Relaxed structures from a DFT study of a P vacancy near the interface of pseudomorphic In0.5Ga0.5As on InP(001)

They can include metastable forms and reference structures, such as a clean host or a free molecule. Learned potentials proposed many of the starting structures, and made any amorphous part.

A periodic cell (As56Ga24In72P39, charge -3), relaxed in r2SCAN:
191
Lattice="11.8138 0 0 0 11.8138 0 0 0 35.5036" pbc="T T T"
As 4.38 1.565 0.756
As 10.287 1.564 0.758
As 1.539 4.33 0.758
As 7.446 4.331 0.755
As 4.382 7.472 0.758
As 10.288 7.471 0.755
As 1.54 10.238 0.755
As 7.447 10.238 0.757
Ga 2.957 2.951 2.231
Ga 8.864 2.951 2.231
In 0.004 5.902 2.196
In 5.911 5.902 2.197
Ga 2.958 8.859 2.232
Ga 8.864 8.857 2.23
In 0.005 11.809 2.196
In 5.911 11.81 2.195
As 1.597 1.467 3.683
As 7.504 1.465 3.684
As 4.299 4.453 3.685
As 10.207 4.452 3.684
As 1.597 7.373 3.683
As 7.504 7.373 3.683
As 4.301 10.36 3.684
As 10.207 10.359 3.684
In 5.899 2.961 5.144
In 11.807 2.961 5.145
In 5.9 8.867 5.145
In 11.806 8.867 5.144
Ga 2.946 0.011 5.165
Ga 8.853 0.009 5.169
Ga 2.945 5.917 5.17
Ga 8.851 5.916 5.166
As 4.302 1.493 6.621
As 10.21 1.492 6.623
As 1.57 4.45 6.623
As 7.478 4.45 6.619
As 4.302 7.401 6.624
As 10.207 7.399 6.619
As 1.571 10.36 6.616
As 7.479 10.356 6.622
In 5.887 0.019 8.114
In 11.797 0.018 8.115
Ga 2.935 2.974 8.091
Ga 8.839 2.976 8.089
In 5.888 5.925 8.114
In 11.791 5.928 8.114
Ga 2.93 8.887 8.087
Ga 8.841 8.879 8.091
As 1.57 1.516 9.562
As 7.473 1.52 9.557
As 4.282 4.448 9.561
As 10.187 4.447 9.561
As 1.558 7.437 9.554
As 7.476 7.422 9.561
As 4.28 10.357 9.561
As 10.192 10.351 9.56
Ga 2.923 0.033 11.041
Ga 8.831 0.032 11.024
Ga 8.829 5.936 11.038
Ga 2.912 5.95 11.017
In 5.875 2.983 11.063
In 11.785 2.986 11.06
In 5.873 8.888 11.058
In 11.78 8.895 11.075
As 4.277 1.501 12.51
As 10.189 1.49 12.493
As 1.546 4.508 12.487
As 7.452 4.491 12.507
As 4.266 7.403 12.49
As 10.182 7.397 12.51
As 1.551 10.403 12.514
As 7.457 10.399 12.487
Ga 8.828 2.99 13.95
In 5.868 0.031 14.024
In 11.779 0.059 14.043
Ga 2.904 3.021 13.95
In 5.843 5.949 14.024
In 11.776 5.949 14.041
Ga 2.91 8.896 13.967
Ga 8.8 8.9 13.956
As 1.541 1.623 15.44
As 7.466 1.555 15.431
As 10.159 4.434 15.441
As 7.405 7.488 15.433
As 10.174 10.332 15.422
As 4.258 10.351 15.442
As 4.25 4.446 15.461
As 1.568 7.455 15.456
Ga 8.777 5.968 16.843
Ga 8.825 0.033 16.864
Ga 2.887 0.08 16.851
In 5.861 2.993 16.97
In 11.78 3.066 17.033
Ga 2.908 5.952 16.956
In 5.797 8.892 17.029
In 11.768 8.902 16.985
As 10.234 1.404 18.347
As 10.214 7.268 18.307
As 1.544 10.495 18.31
As 7.42 10.474 18.347
As 4.311 1.426 18.369
As 7.393 4.582 18.363
As 1.445 4.684 18.485
As 4.215 7.381 18.48
In 2.906 3.033 19.949
In 8.818 2.971 19.918
In 8.896 8.902 19.901
In 5.886 0.034 19.972
In 5.829 5.953 19.994
In 11.769 11.78 19.952
In 11.777 6.208 20.205
In 2.642 8.874 20.165
P 1.48 1.462 21.391
P 7.38 1.494 21.419
P 10.343 4.37 21.37
P 7.414 7.395 21.389
P 10.509 10.146 21.433
P 4.47 10.307 21.375
P 4.33 4.516 21.488
In 0.709 8.135 22.25
In 8.959 11.713 22.771
In 0.012 2.933 22.873
In 5.873 2.984 22.878
In 8.932 5.895 22.861
In 2.737 6.134 22.935
In 5.93 8.848 22.875
In 2.962 11.739 22.862
P 10.539 7.401 24.159
P 1.453 10.13 24.154
P 4.453 1.428 24.338
P 10.371 1.398 24.32
P 7.43 4.405 24.338
P 7.46 10.305 24.323
P 1.516 4.349 24.384
P 4.521 7.343 24.39
In 11.81 5.873 25.738
In 9.004 8.774 25.681
In 2.987 8.863 25.736
In 0.086 11.669 25.677
In 2.98 2.879 25.822
In 8.905 2.894 25.773
In 5.985 5.877 25.826
In 5.964 11.769 25.774
P 1.512 7.346 27.244
P 10.389 10.288 27.25
P 1.492 1.369 27.265
P 7.419 1.439 27.285
P 4.47 4.391 27.289
P 10.37 4.386 27.277
P 7.491 7.366 27.268
P 4.474 10.306 27.276
In 0.038 2.891 28.707
In 5.941 2.918 28.745
In 2.978 5.883 28.719
In 8.912 5.867 28.746
In 0.046 8.815 28.712
In 5.967 8.822 28.707
In 2.992 11.764 28.744
In 8.912 11.762 28.714
P 10.361 1.447 30.229
P 4.453 1.452 30.241
P 1.508 4.383 30.216
P 7.421 4.394 30.241
P 4.463 7.365 30.217
P 10.377 7.362 30.239
P 1.511 10.285 30.238
P 7.426 10.3 30.228
In 2.978 2.93 31.713
In 8.892 2.92 31.714
In 0.037 5.871 31.674
In 5.931 5.882 31.673
In 2.989 8.825 31.713
In 8.894 8.831 31.712
In 0.03 11.78 31.672
In 5.941 11.782 31.675
P 1.489 1.434 33.192
P 7.398 1.432 33.196
P 4.455 4.436 33.193
P 10.365 4.432 33.193
P 1.496 7.335 33.195
P 7.397 7.342 33.192
P 4.459 10.339 33.193
P 10.365 10.34 33.195
In 0.018 2.934 34.641
In 5.924 2.936 34.638
In 0.021 8.839 34.638
In 5.926 8.842 34.641
In 2.973 5.888 34.697
In 8.879 5.889 34.689
In 2.973 11.797 34.689
In 8.88 11.795 34.692

A periodic cell (As56Ga24In72P39, charge -2, net moment 1 μB), relaxed in r2SCAN:
191
Lattice="11.8138 0 0 0 11.8138 0 0 0 35.5036" pbc="T T T"
As 4.378 1.569 0.755
As 10.285 1.568 0.755
As 1.536 4.335 0.756
As 7.443 4.336 0.755
As 4.377 7.475 0.754
As 10.287 7.476 0.753
As 1.538 10.243 0.756
As 7.444 10.243 0.756
In 0.004 -0.001 2.198
In 5.91 -0.001 2.198
Ga 2.957 2.953 2.232
Ga 8.864 2.952 2.232
In 0.003 5.906 2.198
In 5.91 5.906 2.198
Ga 2.957 8.859 2.232
Ga 8.865 8.859 2.232
As 1.604 1.461 3.684
As 7.511 1.46 3.685
As 4.307 4.447 3.685
As 10.214 4.447 3.684
As 1.604 7.367 3.685
As 7.511 7.367 3.684
As 4.307 10.354 3.684
As 10.214 10.354 3.685
In 0.001 2.953 5.146
In 5.908 2.953 5.145
In 0.001 8.86 5.145
In 5.908 8.86 5.146
Ga 2.955 0.001 5.169
Ga 8.862 0 5.17
Ga 2.955 5.908 5.17
Ga 8.862 5.907 5.169
As 4.319 1.477 6.624
As 10.225 1.477 6.625
As 1.588 4.433 6.624
As 7.495 4.433 6.623
As 4.317 7.386 6.627
As 10.226 7.383 6.625
As 1.587 10.341 6.622
As 7.495 10.34 6.624
In 5.906 0.002 8.114
In 11.812 0 8.115
Ga 2.952 2.955 8.092
Ga 8.859 2.957 8.093
In 0 5.908 8.116
In 5.906 5.908 8.114
Ga 2.948 8.865 8.093
Ga 8.858 8.861 8.092
As 1.592 1.49 9.564
As 7.499 1.493 9.565
As 4.306 4.423 9.564
As 10.214 4.423 9.567
As 1.588 7.403 9.567
As 7.499 7.397 9.565
As 4.306 10.332 9.565
As 10.213 10.329 9.565
Ga 2.947 0.004 11.037
Ga 8.855 0.004 11.034
Ga 2.952 5.918 11.031
Ga 8.857 5.913 11.037
In 5.901 2.958 11.062
In 11.809 2.955 11.061
In 5.898 8.861 11.059
In 11.796 8.859 11.07
As 4.306 1.469 12.509
As 10.221 1.457 12.507
As 1.575 4.472 12.494
As 7.489 4.459 12.505
As 4.319 7.363 12.511
As 10.199 7.373 12.524
As 1.583 10.354 12.503
As 7.483 10.362 12.501
Ga 2.94 2.987 13.948
Ga 8.857 2.964 13.952
In 5.923 5.922 14.046
In 11.806 5.921 14.034
Ga 2.939 8.851 13.959
Ga 8.817 8.866 13.982
In 5.892 11.812 14.021
In 11.808 11.806 14.027
As 1.587 1.542 15.416
As 7.496 1.519 15.43
As 4.299 4.422 15.448
As 10.188 4.417 15.445
As 4.293 10.296 15.437
As 10.202 10.29 15.446
As 1.591 7.425 15.459
As 7.475 7.445 15.515
Ga 2.936 0.02 16.842
Ga 2.95 5.92 16.929
Ga 8.9 5.953 16.946
Ga 8.838 11.805 16.866
In 5.902 2.969 16.953
In 11.791 2.969 16.951
In 11.785 8.847 17.003
In 5.793 8.838 17.056
As 4.382 1.351 18.335
As 10.215 1.407 18.338
As 1.532 10.482 18.312
As 1.525 4.524 18.355
As 7.406 4.58 18.365
As 7.456 10.405 18.356
As 10.418 7.179 18.49
As 4.154 7.375 18.529
In 11.782 0.019 19.914
In 2.967 2.945 19.879
In 8.835 2.999 19.92
In 8.917 8.819 19.891
In 5.822 5.945 19.971
In 5.909 11.781 19.966
In 2.497 8.872 20.23
In 0.396 5.992 20.292
P 1.467 1.493 21.385
P 7.374 1.495 21.395
P 4.351 4.448 21.423
P 10.385 4.415 21.356
P 7.376 7.404 21.39
P 4.4 10.299 21.368
P 10.419 10.256 21.39
In 0.493 8.789 22.539
In 2.514 5.967 22.628
In 2.998 0.024 22.846
In 8.937 5.931 22.815
In 8.875 11.75 22.813
In 11.772 2.924 22.881
In 5.9 3.003 22.865
In 5.842 8.827 22.866
P 10.528 7.454 24.15
P 4.29 7.29 24.207
P 10.303 1.427 24.337
P 4.466 1.491 24.346
P 7.417 4.474 24.309
P 7.382 10.297 24.308
P 1.523 10.366 24.331
P 1.453 4.363 24.366
In 5.859 5.932 25.715
In 11.803 5.915 25.74
In 8.96 8.821 25.679
In 2.965 2.938 25.812
In 8.854 2.958 25.78
In 2.983 8.841 25.751
In 0.008 11.795 25.786
In 5.935 11.793 25.785
P 7.411 7.383 27.194
P 1.48 1.456 27.292
P 7.391 1.472 27.279
P 4.447 4.44 27.271
P 10.34 4.439 27.262
P 1.481 7.377 27.255
P 4.447 10.319 27.268
P 10.343 10.313 27.263
In 0.006 2.962 28.729
In 5.91 2.955 28.738
In 2.958 5.913 28.73
In 8.845 5.907 28.712
In 0.011 8.844 28.729
In 5.952 8.848 28.703
In 2.963 11.789 28.741
In 8.875 11.801 28.731
P 4.429 1.477 30.227
P 10.341 1.483 30.223
P 1.49 4.426 30.228
P 7.395 4.422 30.228
P 4.449 7.394 30.211
P 10.327 7.382 30.218
P 1.487 10.313 30.234
P 7.401 10.323 30.227
In 2.958 2.95 31.715
In 8.868 2.95 31.714
In 0.001 5.906 31.675
In 5.911 5.906 31.677
In 2.971 8.85 31.713
In 8.871 8.855 31.717
In 0.008 11.811 31.675
In 5.915 11.809 31.675
P 1.476 1.451 33.19
P 7.384 1.451 33.188
P 4.441 4.451 33.189
P 10.349 4.45 33.19
P 1.478 7.356 33.187
P 7.383 7.358 33.19
P 4.444 10.357 33.19
P 10.351 10.358 33.189
In 0.005 2.951 34.642
In 5.912 2.951 34.64
In 0.009 8.858 34.64
In 5.913 8.858 34.643
In 2.957 5.903 34.693
In 8.865 5.904 34.694
In 2.96 11.811 34.693
In 8.866 11.811 34.693

A periodic cell (As56Ga24In72P39, charge -2, net moment 1 μB), relaxed in r2SCAN:
191
Lattice="11.8138 0 0 0 11.8138 0 0 0 35.5036" pbc="T T T"
As 4.376 1.566 0.752
As 10.281 1.563 0.753
As 1.535 4.332 0.753
As 7.44 4.331 0.752
As 4.374 7.47 0.751
As 10.284 7.473 0.751
As 1.533 10.238 0.751
As 7.443 10.24 0.753
Ga 2.955 2.952 2.232
Ga 8.861 2.951 2.231
In 0.002 5.904 2.196
In 5.907 5.903 2.197
Ga 2.954 8.857 2.23
Ga 8.863 8.858 2.231
In 0.001 11.809 2.197
In 5.909 11.811 2.197
As 1.599 1.463 3.684
As 7.506 1.462 3.685
As 4.302 4.449 3.687
As 10.209 4.449 3.684
As 1.599 7.369 3.685
As 7.506 7.369 3.684
As 4.302 10.355 3.683
As 10.209 10.355 3.687
In 5.904 2.957 5.148
In 11.811 2.958 5.148
In 5.903 8.864 5.147
In 11.811 8.863 5.148
Ga 2.95 0.005 5.17
Ga 8.857 0.005 5.172
Ga 2.95 5.912 5.173
Ga 8.858 5.911 5.17
As 4.312 1.483 6.627
As 10.218 1.486 6.629
As 1.58 4.441 6.63
As 7.489 4.44 6.626
As 4.31 7.393 6.631
As 10.219 7.39 6.628
As 1.581 10.349 6.626
As 7.486 10.348 6.628
In 5.9 0.011 8.122
In 11.807 0.011 8.118
Ga 2.947 2.964 8.097
Ga 8.852 2.966 8.099
In 5.901 5.917 8.117
In 11.807 5.92 8.124
Ga 2.942 8.875 8.1
Ga 8.851 8.871 8.096
As 1.585 1.503 9.57
As 7.49 1.506 9.575
As 4.301 4.434 9.569
As 10.205 4.435 9.575
As 1.58 7.418 9.578
As 7.491 7.409 9.57
As 4.298 10.344 9.575
As 10.205 10.343 9.568
Ga 2.939 0.02 11.049
Ga 8.85 0.018 11.041
Ga 2.945 5.928 11.038
Ga 8.848 5.927 11.047
In 5.893 2.973 11.073
In 11.805 2.97 11.069
In 5.892 8.874 11.068
In 11.79 8.883 11.079
As 4.296 1.488 12.523
As 10.216 1.473 12.515
As 1.574 4.482 12.506
As 7.477 4.477 12.521
As 4.308 7.377 12.518
As 10.197 7.389 12.527
As 1.571 10.381 12.521
As 7.481 10.375 12.51
In 5.888 0.015 14.025
Ga 2.932 2.999 13.974
Ga 8.855 2.982 13.959
In 11.809 5.944 14.037
Ga 2.927 8.867 13.966
Ga 8.819 8.881 13.989
In 11.805 0.031 14.055
In 5.902 5.938 14.062
As 7.492 1.537 15.43
As 10.196 4.438 15.445
As 4.28 10.315 15.436
As 1.576 1.579 15.466
As 4.274 4.446 15.48
As 1.587 7.442 15.475
As 7.469 7.461 15.514
As 10.212 10.299 15.456
Ga 2.92 0.016 16.861
Ga 8.845 0.011 16.855
Ga 8.903 5.971 16.931
In 5.896 2.984 16.954
In 11.81 3.058 17.008
Ga 2.926 5.945 16.977
In 5.784 8.858 17.045
In 11.788 8.859 17.033
As 4.363 1.371 18.33
As 10.237 1.424 18.316
As 7.429 4.582 18.348
As 7.436 10.437 18.328
As 1.573 10.446 18.366
As 1.476 4.647 18.489
As 10.398 7.186 18.495
As 4.177 7.391 18.547
In 5.922 0.01 19.949
In 11.797 0.035 19.893
In 2.945 2.958 19.875
In 8.84 2.985 19.903
In 8.877 8.834 19.853
In 5.858 5.943 19.957
In 2.641 8.902 20.326
In 0.252 6.077 20.5
P 10.348 10.317 21.322
P 1.476 1.486 21.388
P 7.4 1.49 21.39
P 4.457 4.363 21.377
P 10.339 4.362 21.404
P 7.392 7.4 21.39
P 4.484 10.353 21.409
In 0.337 8.725 22.309
In 2.711 5.909 22.545
In 8.913 5.908 22.842
In 8.876 11.764 22.825
In 5.93 2.946 22.884
In 11.797 2.913 22.898
In 5.885 8.825 22.882
In 2.98 11.812 22.86
P 10.521 7.438 24.135
P 4.33 7.28 24.207
P 1.466 10.242 24.206
P 10.329 1.409 24.347
P 1.507 4.394 24.316
P 7.411 4.441 24.333
P 7.41 10.294 24.327
P 4.456 1.464 24.355
In 0.013 5.906 25.708
In 5.864 5.908 25.732
In 2.959 8.819 25.706
In 8.978 8.801 25.687
In 0.033 11.714 25.734
In 2.96 2.938 25.799
In 8.873 2.935 25.788
In 5.934 11.774 25.79
P 1.481 1.414 27.247
P 10.366 4.429 27.243
P 1.488 7.36 27.245
P 7.42 7.365 27.194
P 4.432 10.288 27.241
P 7.396 1.454 27.278
P 4.444 4.42 27.276
P 10.359 10.293 27.263
In 0.017 2.925 28.7
In 5.917 2.937 28.735
In 2.958 5.898 28.727
In 8.863 5.888 28.702
In 0.023 8.823 28.727
In 5.946 8.83 28.688
In 2.967 11.772 28.721
In 8.884 11.782 28.724
P 4.43 1.458 30.216
P 10.347 1.467 30.213
P 1.489 4.398 30.212
P 7.404 4.409 30.219
P 4.451 7.38 30.207
P 10.335 7.365 30.214
P 1.495 10.302 30.226
P 7.4 10.305 30.212
In 2.961 2.934 31.706
In 8.874 2.936 31.706
In 0.005 5.882 31.665
In 5.917 5.893 31.668
In 2.976 8.84 31.709
In 8.871 8.84 31.707
In 0.013 11.797 31.668
In 5.918 11.792 31.666
P 1.477 1.44 33.186
P 7.385 1.44 33.179
P 4.443 4.439 33.179
P 10.349 4.438 33.187
P 1.479 7.343 33.176
P 7.384 7.348 33.186
P 4.447 10.348 33.187
P 10.35 10.347 33.18
In 0.007 2.941 34.64
In 5.914 2.942 34.634
In 0.01 8.847 34.631
In 5.915 8.849 34.641
In 2.959 5.894 34.685
In 8.867 5.896 34.69
In 2.961 11.803 34.69
In 8.867 11.802 34.686

A periodic cell (As56Ga24In72P39, charge -2, net moment 1 μB), relaxed in r2SCAN:
191
Lattice="11.8138 0 0 0 11.8138 0 0 0 35.5036" pbc="T T T"
As 4.379 1.567 0.754
As 10.284 1.564 0.755
As 1.538 4.334 0.754
As 7.442 4.332 0.753
As 4.378 7.472 0.754
As 10.286 7.473 0.753
As 1.536 10.239 0.751
As 7.445 10.241 0.754
Ga 2.955 2.953 2.232
Ga 8.862 2.952 2.231
In 0.003 5.904 2.197
In 5.908 5.903 2.198
Ga 2.955 8.859 2.231
Ga 8.863 8.859 2.231
In 0.002 11.809 2.197
In 5.91 11.811 2.197
As 1.597 1.465 3.684
As 7.505 1.464 3.685
As 4.301 4.451 3.687
As 10.208 4.451 3.684
As 1.598 7.371 3.685
As 7.505 7.371 3.684
As 4.301 10.358 3.684
As 10.208 10.357 3.686
In 5.902 2.958 5.146
In 11.808 2.959 5.147
In 5.901 8.865 5.146
In 11.809 8.865 5.147
Ga 2.948 0.007 5.168
Ga 8.854 0.007 5.171
Ga 2.947 5.914 5.173
Ga 8.854 5.913 5.169
As 4.307 1.487 6.626
As 10.213 1.488 6.628
As 1.575 4.445 6.629
As 7.484 4.443 6.624
As 4.306 7.396 6.629
As 10.213 7.394 6.625
As 1.577 10.352 6.624
As 7.482 10.35 6.626
In 5.893 0.013 8.119
In 11.802 0.014 8.116
Ga 2.941 2.967 8.094
Ga 8.845 2.969 8.096
In 5.894 5.919 8.115
In 11.798 5.924 8.12
Ga 2.937 8.878 8.097
Ga 8.846 8.874 8.094
As 1.579 1.507 9.568
As 7.481 1.51 9.57
As 4.292 4.439 9.567
As 10.196 4.439 9.571
As 1.57 7.424 9.571
As 7.484 7.413 9.567
As 4.29 10.349 9.573
As 10.199 10.346 9.565
Ga 2.931 0.024 11.047
Ga 8.841 0.021 11.034
Ga 2.929 5.931 11.031
Ga 8.837 5.929 11.043
In 5.883 2.975 11.07
In 11.797 2.977 11.063
In 5.885 8.878 11.063
In 11.787 8.891 11.076
As 4.286 1.491 12.523
As 10.204 1.48 12.505
As 1.565 4.483 12.506
As 7.462 4.481 12.518
As 4.285 7.389 12.505
As 10.194 7.39 12.517
As 1.559 10.394 12.524
As 7.473 10.381 12.504
Ga 8.842 2.981 13.95
In 5.877 0.017 14.024
Ga 2.916 2.994 13.979
In 5.861 5.937 14.041
In 11.8 5.945 14.033
Ga 2.918 8.879 13.966
Ga 8.819 8.884 13.97
In 11.793 0.053 14.055
As 7.481 1.542 15.428
As 10.189 4.429 15.435
As 4.264 10.33 15.441
As 10.203 10.312 15.442
As 1.56 1.589 15.49
As 4.25 4.444 15.482
As 1.579 7.446 15.469
As 7.437 7.466 15.464
Ga 8.843 0.021 16.848
Ga 2.894 0.009 16.892
Ga 8.833 5.951 16.857
In 5.873 2.979 16.953
In 11.805 3.084 17.038
Ga 2.913 5.955 16.98
In 5.796 8.873 17.019
In 11.799 8.893 17.012
As 10.258 1.401 18.323
As 7.432 4.557 18.338
As 7.413 10.472 18.321
As 4.324 1.403 18.351
As 10.27 7.247 18.36
As 1.606 10.391 18.415
As 1.444 4.709 18.537
As 4.228 7.375 18.507
In 8.849 8.876 19.849
In 8.834 2.949 19.894
In 2.916 3.002 19.911
In 5.883 5.937 19.945
In 0.003 11.812 19.904
In 5.896 0.03 19.952
In 11.765 6.175 20.343
In 2.724 8.768 20.361
P 10.397 10.26 21.337
P 1.482 1.475 21.392
P 7.4 1.476 21.4
P 10.305 4.341 21.404
P 4.447 4.41 21.397
P 7.406 7.398 21.389
P 4.503 10.337 21.407
In 0.281 8.449 22.248
In 2.882 6.064 22.681
In 8.928 11.758 22.815
In 0.02 2.942 22.881
In 5.913 2.937 22.884
In 8.89 5.884 22.863
In 5.945 8.861 22.888
In 2.961 11.758 22.855
P 1.433 10.143 24.136
P 10.479 7.398 24.184
P 4.436 1.442 24.34
P 10.374 1.42 24.331
P 7.405 4.407 24.349
P 1.54 4.451 24.282
P 4.463 7.345 24.318
P 7.453 10.322 24.342
In 0.02 5.894 25.726
In 2.957 8.846 25.719
In 8.979 8.803 25.719
In 0.063 11.674 25.688
In 2.962 2.947 25.775
In 8.897 2.913 25.787
In 5.928 5.888 25.799
In 5.939 11.784 25.787
P 1.489 1.404 27.217
P 1.501 7.359 27.249
P 7.451 7.368 27.243
P 4.444 10.301 27.25
P 7.407 1.451 27.28
P 4.448 4.408 27.282
P 10.378 4.412 27.253
P 10.382 10.3 27.263
In 0.03 2.902 28.695
In 5.927 2.932 28.741
In 2.965 5.893 28.731
In 8.896 5.88 28.726
In 0.037 8.825 28.729
In 5.945 8.832 28.702
In 2.977 11.788 28.718
In 8.896 11.778 28.724
P 4.44 1.46 30.224
P 10.355 1.462 30.218
P 1.496 4.387 30.209
P 7.414 4.406 30.224
P 4.453 7.376 30.214
P 10.358 7.368 30.227
P 1.508 10.309 30.224
P 7.41 10.305 30.216
In 2.969 2.935 31.711
In 8.883 2.933 31.71
In 0.021 5.875 31.67
In 5.926 5.891 31.672
In 2.981 8.842 31.711
In 8.88 8.838 31.71
In 0.022 11.793 31.672
In 5.927 11.791 31.67
P 1.483 1.44 33.188
P 7.391 1.439 33.183
P 4.449 4.44 33.183
P 10.356 4.437 33.189
P 1.487 7.343 33.179
P 7.391 7.348 33.188
P 4.453 10.348 33.189
P 10.357 10.346 33.184
In 0.012 2.939 34.642
In 5.919 2.941 34.636
In 0.014 8.844 34.633
In 5.92 8.848 34.642
In 2.966 5.895 34.689
In 8.872 5.895 34.691
In 2.966 11.803 34.691
In 8.873 11.801 34.689

A periodic cell (As56Ga24In72P39, charge -1), relaxed in r2SCAN:
191
Lattice="11.8138 0 0 0 11.8138 0 0 0 35.5036" pbc="T T T"
As 1.533 4.34 0.75
As 1.53 10.241 0.749
As 4.374 1.571 0.753
As 10.279 1.568 0.753
As 7.437 4.336 0.752
As 4.373 7.476 0.752
As 10.28 7.476 0.752
As 7.44 10.245 0.752
In 5.905 -0.001 2.198
Ga 2.951 2.954 2.231
Ga 8.858 2.953 2.231
In -0.001 5.906 2.197
In 5.904 5.905 2.198
Ga 2.95 8.86 2.231
Ga 8.859 8.861 2.232
In 11.812 11.811 2.197
As 1.598 1.46 3.685
As 7.506 1.46 3.685
As 4.301 4.447 3.687
As 10.209 4.447 3.684
As 1.599 7.367 3.685
As 7.505 7.367 3.685
As 4.301 10.354 3.684
As 10.209 10.354 3.687
In 5.903 2.953 5.146
In 11.81 2.955 5.147
In 5.902 8.86 5.146
In 11.811 8.86 5.147
Ga 2.95 -0.001 5.171
Ga 8.856 0.001 5.171
Ga 2.949 5.907 5.172
Ga 8.857 5.907 5.17
As 4.314 1.477 6.629
As 10.22 1.478 6.629
As 1.581 4.434 6.632
As 7.491 4.431 6.628
As 4.313 7.384 6.63
As 10.22 7.385 6.629
As 1.585 10.336 6.631
As 7.488 10.34 6.629
In 5.9 0.001 8.119
In 11.809 0.002 8.114
Ga 2.948 2.954 8.095
Ga 8.854 2.954 8.098
In 5.901 5.907 8.114
In 11.807 5.912 8.121
Ga 2.948 8.858 8.101
Ga 8.854 8.862 8.094
As 1.59 1.487 9.571
As 7.494 1.489 9.578
As 4.305 4.421 9.571
As 10.209 4.423 9.575
As 1.589 7.395 9.583
As 7.496 7.395 9.57
As 4.305 10.329 9.577
As 10.21 10.332 9.57
Ga 2.943 0.001 11.043
Ga 8.855 0.001 11.042
Ga 2.945 5.896 11.046
Ga 8.85 5.911 11.04
In 5.896 2.956 11.069
In 11.811 2.957 11.062
In 5.902 8.859 11.064
In 11.809 8.877 11.066
As 4.304 1.46 12.522
As 10.224 1.461 12.514
As 1.59 4.428 12.531
As 7.48 4.459 12.521
As 4.301 7.37 12.512
As 10.226 7.366 12.507
As 1.571 10.379 12.531
As 7.494 10.352 12.518
Ga 8.861 2.961 13.95
Ga 2.937 2.921 14.005
In 0.009 5.917 14.02
In 5.875 5.91 14.036
Ga 2.93 8.858 13.961
Ga 8.87 8.859 13.96
In 5.894 11.81 14.023
In 0 0.041 14.065
As 7.505 1.516 15.43
As 10.229 4.397 15.438
As 7.499 7.423 15.437
As 4.276 10.308 15.445
As 4.264 4.403 15.475
As 1.593 7.423 15.466
As 10.234 10.295 15.46
As 1.589 1.513 15.564
Ga 8.868 5.907 16.85
Ga 8.876 0.013 16.853
In 5.886 2.944 16.941
Ga 2.919 5.912 16.945
In 5.889 8.874 16.938
In 0.019 8.87 17.02
Ga 2.921 11.718 16.989
In 0.024 3.072 17.061
As 10.321 1.353 18.343
As 7.493 4.488 18.317
As 7.411 10.491 18.316
As 4.316 1.403 18.367
As 4.389 7.28 18.359
As 10.249 7.275 18.357
As 1.437 4.754 18.564
As 1.656 10.217 18.57
In 8.812 8.889 19.843
In 8.898 2.925 19.894
In 2.903 3.018 19.904
In 5.963 5.875 19.903
In 0.049 11.761 19.94
In 5.885 0.036 19.953
In 11.728 6.294 20.347
In 3.039 8.474 20.328
P 1.47 1.499 21.392
P 7.386 1.505 21.389
P 4.463 4.422 21.362
P 10.317 4.406 21.396
P 7.381 7.408 21.385
P 4.488 10.321 21.409
P 10.323 10.3 21.35
In 3.053 6.274 22.505
In 11.734 8.474 22.499
In 8.903 0.017 22.832
In 2.917 11.747 22.828
In 5.876 2.935 22.878
In 0.044 3.021 22.871
In 8.809 5.857 22.86
In 5.973 8.908 22.91
P 1.589 4.637 24.131
P 1.383 10.127 24.113
P 4.381 1.446 24.312
P 10.385 1.488 24.311
P 10.297 7.344 24.317
P 4.481 7.406 24.332
P 7.355 4.392 24.357
P 7.441 10.39 24.359
In 2.933 3.046 25.683
In 0.037 5.901 25.727
In 2.924 8.864 25.724
In 0.033 11.707 25.672
In 5.894 0.015 25.796
In 8.885 2.933 25.796
In 5.903 5.899 25.808
In 8.886 8.863 25.8
P 1.479 1.469 27.148
P 10.372 4.434 27.241
P 4.407 10.33 27.24
P 7.386 1.475 27.277
P 4.413 4.426 27.267
P 1.48 7.382 27.251
P 7.392 7.383 27.272
P 10.37 10.338 27.265
In 2.949 0.032 28.69
In 0.014 2.914 28.686
In 5.904 2.957 28.736
In 2.943 5.91 28.737
In 8.886 5.904 28.727
In 0.02 8.854 28.737
In 5.892 8.859 28.723
In 8.873 11.806 28.734
P 4.421 1.482 30.213
P 10.342 1.483 30.212
P 1.476 4.397 30.201
P 7.399 4.427 30.212
P 4.421 7.39 30.221
P 10.344 7.39 30.223
P 1.496 10.35 30.203
P 7.387 10.322 30.21
In 2.953 2.952 31.713
In 8.866 2.952 31.708
In 0.006 5.89 31.669
In 5.912 5.908 31.673
In 2.955 8.872 31.709
In 8.86 8.856 31.712
In 0.006 11.811 31.674
In 5.907 11.81 31.668
P 1.472 1.452 33.185
P 7.379 1.453 33.176
P 10.344 4.45 33.185
P 4.439 4.452 33.178
P 1.473 7.359 33.171
P 7.379 7.36 33.185
P 4.439 10.362 33.185
P 10.344 10.358 33.179
In 0 2.95 34.643
In 5.908 2.951 34.636
In 0 8.854 34.634
In 5.907 8.859 34.642
In 2.954 0 34.694
In 8.861 -0.001 34.688
In 2.955 5.909 34.686
In 8.861 5.905 34.693
